Simulation summary

Q: What does PBEsol + transition-state theory with r2SCAN vibrations give for the Al adatom on Al/Li-terminated L12 Al3Li(110) (top atoms shifted to the lowest form found in the cut's own cell) (remark: the same calculation in r2SCAN missed its lab check on pure metals' adatoms; its lowest form is Al on Li's site plus Li adatom; this form of the face wouldn't be stable in equilibrium)?
A: The log10 of the surface-defect hopping diffusivity in cm²/s at 300 °C, parallel to [001] is -5.1, the decimal logarithm of the thickness-weighted surface mass diffusivity δD in cm³/s at 100 °C, [001] direction, in the stoichiometric crystal is -18.5, the decimal logarithm of the thickness-weighted surface mass diffusivity δD in cm³/s at 300 °C, [001] direction, in the stoichiometric crystal is -15.5 and the decimal logarithm of the thickness-weighted surface mass diffusivity δD in cm³/s at 400 °C, [001] direction, in the stoichiometric crystal is -14.7.

Task: estimate the RPBE + transition-state theory with r2SCAN vibrations result for the Si self-interstitial in iridium monosilicide in No. 62 (remark: the same calculation in r2SCAN missed its lab check on diffusion in compounds; the perfect crystal would probably distort at 0 K; the crystal distorts easily, so it may depend on the cell).
Answer: log10(D_defect,c / cm² s⁻¹) at 300 °C -6.7